According to PBEsol, orthorhombic (oIII, Pca2_1) HfO2 with 3.12% of its oxygen sites left vacant without charge compensation ((111) film at -2% biaxial strain, Hf32O62 cell, uniform polarization reversal with the polar and spacer layers swapping roles) (remark: not checked against measurements) has a ferroelectric switching barrier of 64.9 meV per formula unit, an energy of the polarization-reversed state with respect to the starting state, for a fixed dopant arrangement of 11.0 meV per formula unit and a c-axis spontaneous polarization, half the polarization change on switching of 59.3 μC/cm².
At the PBEsol level, the band of the up-and-down vibration of H bonded to three Mo (mixed with the in-plane vibration of H bonded to three Mo; one mode per cell) at the reacting site before the step Cl* + H* → HCl (earlier: HCl dissociates at a bond to H) on bare molybdenum (110) substrate (1.1 nm² surface cell) (remark: such values missed their lab check in r2SCAN+rVV10) shows a band position (harmonic approximation) of 1130 cm^-1.
At the HSE06 on r2SCAN geometries level, an H on metal at an O vacancy holding two H (charge 0) in gallium zinc oxide (amorphous, 1 Ga per 2 Zn) (remark: such values missed their lab check, which had only other elements; a learned potential made the glass; some sites include a lasting rearrangement of the glass) shows a site-averaged ²H NMR quadrupolar coupling magnitude C_Q (4 sites) of 0.065 MHz, a min abs(C_Q) for ²H over 4 sites of 0.044 MHz, a ²H C_Q magnitude (max. of 4 sites) of 0.103 MHz and a standard deviation (1σ) of the magnitude of the ²H quadrupolar coupling constant C_Q over 4 sites of 0.026 MHz.
According to r2SCAN, S substituting on the Si site at the (211) twin interface in C11b-type MoSi2 (areal solute density 1/0.85 nm⁻²) (remark: not checked against measurements) has a Rice-Wang embrittlement energy per solute atom, signed negative for embrittlers and positive for cohesion enhancers, solute at its lowest-energy site on either fracture surface of -1.71 eV, a segregation-induced change in ideal work of fracture per unit area, solute at its most stable site on either fracture surface of -0.32 J/m2 and a segregation energy at the free surface for the solute in its preferred site on either fracture surface, zero at a substitutional site in bulk MoSi2 (negative = segregates) of -2.91 eV.
At the ωB97M-V//ωB97X-D3(BJ) level, the ionizing collision of an electron with a free IrO2H2 molecule producing IrO2H + H⁺ + 2e (remark: not checked against measurements) shows a thermochemical reaction threshold ΔE(0 K) of 15.30 eV.
According to optB88-vdW//rev-vdW-DF2, the reaction NiCl2* + H* → NiCl* + HCl* on Si-terminated NiSi2(111) (remark: the same calculation in rev-vdW-DF2 missed its lab check) has a barrier height from the separately adsorbed reactants of 1.64 eV.
According to HSE06, V_O near an interface of HfO2/SiO2/Si(110) (0.9 Å into the amorphous HfO2 from interface 2, the first interface of SiO2 with HfO2, at a site bonded to 3 Hf, Fermi level at the VBM of Si, against O2 molecules) (remark: one site in one model; not checked against measurements) has an E_form(q = +1) of 5.72 eV and an E_form(q = 0) of 6.38 eV.
According to HSE06 on r2SCAN+rVV10 geometries, P42/nmc-phase HfO2 whose cation sites are 3.12% Sr and whose O sites are 1.56% vacant, the vacancies compensating the dopant (on a (111) polar-phase template at +3% epitaxial strain, in its own energetically favored orientation, one Hf31SrO63 quasirandom configuration) (remark: not checked against measurements; the tetragonal cell is distorted, and is tetragonal only on average) has a calculated band gap (counting any defect levels) of 5.81 eV.
According to r2SCAN+rVV10, P42/nmc-phase ZrO2 whose cation sites are 12.5% Yb and whose O sites are 3.12% vacant, the vacancies compensating the dopant (stress-free, Zr28Yb4O62 SQS supercell, one configuration) has an average Bader charge of Yb of 2.24 e, an average Bader charge of Zr of 2.69 e and an average Bader charge of O of -1.36 e.
According to LDA, Ga-substituted wurtzite Al0.75Sc0.25N (8.33% cation-site substitution) ((0001) epitaxial film, biaxial strain of -3%, alloy modelled by one Al32Sc12Ga4N48 SQS, spatially uniform P reversal passing through hexagonal BN-like layers) (remark: not checked against measurements) has a ferroelectric switching barrier of 520.1 meV per formula unit and an energy of the polarization-reversed state with respect to the starting state, for a fixed dopant arrangement of 4.8 meV per formula unit.
At the dielectric-dependent range-separated hybrid r2SCAN level, substitutional W on the Se sublattice next to an adjacent V_Se in the same Se sublayer of unsupported monolayer 2H-WSe2 shows a favoured charge state q for E_F in the middle of the gap of 0.00 e, a highest stable charge state of 1 e and a most negative stable charge state of -1 e.
At the r2SCAN ΔSCF level, a Hf atom (bonded to 5 O at 2.02 to 2.19 Å, 1 F at 2.14 Å and 1 N at 2.19 Å; bonded to the added F; 2.2 Å into the amorphous HfO2 from the electrode's outer plane) at interstitial F (1.8 Å into the amorphous HfO2 from the electrode's outer plane) in a stack of a-HfO2/a-SiO2 between TiN(001) electrodes with 1.7 extra O atoms per nm² (remark: atoms' shifts narrowly missed their lab check; one small model of the interface; includes a wider rearrangement of the stack; without the defect, a final state screened by an electron from the metal, up to 1 eV under the poorly screened one; a final state screened by an electron from the metal, up to 1 eV under the poorly screened one; the frozen core made Hf's shifts 21% too large in test molecules) shows a Hf 4f binding energy shift with respect to the same atom without the defect of 0.46 eV.
At the a collision-limit estimate on ωB97M-V//PBE0-D3(BJ) with Lindemann falloff level, the gas-phase reaction Al(C2H5)2Br → Al(C2H5)2 + Br (remark: not checked against measurements) shows a log10(k_max / s⁻¹) at 300 °C in 100 Pa N2, with k_max an upper bound on the rate constant of -23.5.
According to HSE06, wurtzite Al0.75Sc0.25N co-doped with Zn (8.33% of cation sites) and Si (8.33% of cation sites) (stress-free, Al28Sc12Si4Zn4N48 SQS supercell, one configuration) has a √(C_33^D/ρ) of 9.04 km/s.
According to r2SCAN+rVV10, RuCpEt(CO)2 adsorbed on hydroxylated anatase TiO2(001), with 4.7 terminal OH per nm² (intact molecule, surface coverage 0.78 nm^-2) (remark: the real surface's reconstruction is left out) has a Q_Bader(adsorbate), net of 0.02 e and a change in vacuum level on adsorption of -0.17 eV.
According to r2SCAN+rVV10, AlN(10-10), with one NH2 on each top Al and one H on each top N, after adsorbing 2.2 HF per nm² (0.93 nm² supercell) has a n_bb,broken per simulation cell of 0.0.
According to optB88-vdW//rev-vdW-DF2, a (11-21)-oriented tantalum disilicide surface in P6422 (outer planes as cut: Si/TaSi/Si/TaSi at depths of 0.0/0.1/1.5/1.6 Å) (remark: not checked against measurements) has an E_surf of 2.49 J/m2.
At the HSE06 level, wurtzite Ga0.75Sc0.25N with Lu on 12.5% of the cation sites (stress-free, one quasi-random Ga30Sc12Lu6N48 cell, single domain) (remark: not checked against measurements) shows an elastic constant C11 of 272 GPa, an elastic constant C12 of 139 GPa, an elastic constant C13 of 122 GPa, an elastic constant C33 of 202 GPa and an elastic constant C44 of 81 GPa.
At the ωB97M-V//PBE0-D3(BJ) level, the gas-phase reaction GeMe3(hmds) → GeMe3 + hmds (hmds: bis(trimethylsilyl)amido) (remark: not checked against measurements) shows a BDE at 298 K of 381.8 kJ mol⁻¹, a free energy change ΔG for the reaction at 298 K, 1 bar of 314 kJ mol⁻¹, a free energy change ΔG for the reaction at 500 K, 1 bar of 268 kJ mol⁻¹ and a free energy change ΔG for the reaction at 700 K, 1 bar of 223 kJ mol⁻¹.
According to r2SCAN, a Zn atom (neighbours O at 1.92, 1.97, 2.05 and 2.05 Å; H at 1.70 Å; nearest metal In at 2.91 Å; 1.7 Å from the defect) at interstitial H (charge 0; as H on metal; nearest metals Zn at 1.7 Å, Ga at 2.0 Å, Zn at 2.3 Å, Ga at 2.5 Å and Ga at 3.4 Å) in amorphous phase of In-Ga-Zn-O with 1:1:2 cation stoichiometry (remark: a learned potential made the glass; the structure isn't a minimum in HSE06; this form is never the stable one in HSE06) has a local s spin magnetization inside the PAW sphere of -0.010 electrons, a p-projected spin density integrated over the atomic PAW sphere of -0.004 electrons and a net spin of d character in the atom's projector augmented-wave sphere of 0.082 electrons.
According to a collision-limit estimate on PBE0-D3(BJ) with Lindemann falloff, the gas-phase reaction MoO2Cl → MoOCl + O (remark: not checked against measurements) has a log10(k_max / s⁻¹) at 300 °C in 100 Pa N2, with k_max an upper bound on the rate constant of -39.2.
At the ωB97M-V/SMD//B3LYP-D4 with no outer waters level, [Co(NH3)(OH)(H2O)4]⁺(aq) (octahedral quartet, three unpaired electrons) (remark: a structure keeps a stray imaginary mode) shows an IAO partial charge of Co of 1.38 e, an intrinsic atomic orbital charge on the ammonia ligand of 0.12 e, a mean net charge per inner-sphere water molecule in the intrinsic atomic orbital basis of 0.07 e, a hydroxo ligand charge q(OH) from IAO population analysis of -0.79 e, a q_IAO(most positive H) of 0.428 e and an atomic spin population of cobalt of 2.77.
At the LDA level, polar orthorhombic (Pca21) Hf0.5Zr0.5O2 with Gd on 6.25% of the cation sites and compensating vacancies on 1.56% of the O sites ((111) film, 0% biaxial strain, Hf15Zr15Gd2O63 SQS cell, homogeneous polarization switching via Pbcm with O crossing the cation planes) (remark: not checked against measurements) shows a ferroelectric switching barrier of 144.9 meV per formula unit, an energy of the polarization-reversed state with respect to the starting state, for a fixed dopant arrangement of 3.3 meV per formula unit and a c-axis spontaneous polarization, half the polarization change on switching of 66.1 μC/cm².
According to ωB97M-V//ωB97X-D3(BJ), gaseous GeH3(SH) (name: (sulfanyl)germane) (remark: not checked against measurements) has a vertical ionization energy of 9.69 eV and an adiabatic ionization potential of 9.41 eV.
According to harmonic transition-state theory on rev-vdW-DF2, the reaction Ru(chd)(CO)3* → Ru(cyclo[CH2CHCHCHCHCH])(CO)3* + H* on Ru(10-15) (chd: 1,3-cyclohexadiene) (remark: this method missed its lab check on barriers; the barrier may be far too high, as the path may not begin at the reactant's lowest pose; it probably has a faster way to split) has a log10 of the forward rate coefficient in s⁻¹ at 200 °C of 6.8, a log10 of the forward rate coefficient in s⁻¹ at 300 °C of 8.0, a log10 of the forward rate coefficient in s⁻¹ at 400 °C of 8.9, a base-10 logarithm of the per-site reverse rate constant in s⁻¹ at 300 °C and unit coverages of -5.6 and a log10 of the probability of reaction per surface impingement from the gas at 300 °C of 0.0.
At the rev-vdW-DF2//r2SCAN+rVV10 level, the reaction ZrBr2* + F* + HBr(g) → ZrBr3* + HF(g) at a top Zr atom (originally bonded to already come out onto the surface, 6.4 Å from its site, and has 6 F) on surface-fluorinated monoclinic ZrO2(-111) (F coverage: 18.0 atoms/nm²) (after surface restructuring, in a cell of 1.33 nm²) (remark: not checked against measurements; a state may be metastable; the surface has many rebuilt forms, and lower ones may exist; the surface is metastable, as it has a lower form) shows a ΔE_uptake of the ligand of 0.26 eV.
At the r2SCAN+rVV10 level, wurtzite AlN co-doped with Ga (12.5% of cation sites) and La (12.5% of cation sites) (cell and ions relaxed to zero stress, one Al36Ga6La6N48 SQS cell, single ferroelectric domain) (remark: not checked against measurements) shows an elastic constant C11 of 302 GPa, an elastic constant C12 of 131 GPa, an elastic constant C13 of 107 GPa, an elastic constant C33 of 309 GPa and an elastic constant C44 of 83 GPa.
At the transition-state theory on rev-vdW-DF2//r2SCAN+rVV10 level, the reaction MoOF4 → MoOF3* + F* at a full inhibitor layer of acetic acid (bound by AcOH → C2H3O2* + ½ H2; 7.4 per nm²) on W(110) (clean surface) (1.48 nm² periodic slab, gas held at 10 Pa) (remark: not checked against measurements; an unconfirmed saddle; each molecule is taken to wait as the bound ion; its electronic state is in doubt; the inhibitors move aside, over an unknown barrier; the top may be a constrained point on the way into the layer; with estimated vibrations) shows a log10 of the backward rate constant (s⁻¹) at 400 °C of 0.6.
According to RPBE ΔSCF on r2SCAN+rVV10 geometries, a Cl atom (in Cl3Ti; bonded to Ti) of reacted TiCl4 (split into Cl3Ti (on Co and Si) and Cl (on Co and Si)) on bare CoSi2(111), ending in a Si-Co-Si trilayer (coverage 0.91 per nm²) (remark: its lab check passed, but had no case like this; other products may be lower) has a Cl 2p3/2 binding energy (referenced to the Fermi level, calibrated to one measured line) of 197.80 eV.
At the HISS level, an O vacancy near the interface of SiO2 on Si(110) (3.5 Å into the amorphous SiO2 from interface 1, at a site bonded to 2 Si) (remark: one site in one model; shallow levels aren't counted) shows a charge state stable for all Fermi levels in the Si band gap of 0.00 e.
According to scalar-relativistic MP2, the Mg–Br pair (neutral atoms, isolated) (lowest electronic state found, relative to the separated-atom limit) (remark: not checked against measurements) has an interaction energy ΔE_int at 2 Å of -2.082 eV and an interaction energy ΔE_int at 2.2 Å of -2.881 eV.
According to ωB97M-V//ωB97X-D3(BJ), the gas-phase dissociation ScCl2(NEtMe)⁺ (rearranged) → ScCl(NEtMe)⁺ + Cl (remark: not checked against measurements) has a 0 K dissociation energy of 3.14 eV.